Computed values

| Crystal | System | Functional | Remark | Nuclear quadrupole coupling constant C_Q of ¹⁷O [MHz] | η (EFG) |
|---|---|---|---|---|---|
| reduced-density amorphous InGaZnO4 (ρ = 5.53 g cm⁻³) | O atom (neighbours Ga at 1.82 Å (which has 4 O), In at 2.07 Å (4 O), In at 2.20 Å (5 O); 2.48 Å from the defect) at interstitial H (charge -1; as H on metal; nearest metals In at 2.0 Å, In at 2.0 Å, Zn at 2.4 Å, Zn at 2.9 Å and In at 3.1 Å) | LAK on r2SCAN geometries | such values missed their lab check; a learned potential made the glass; usually not the lowest form at this charge | 5.61 | 0.15 |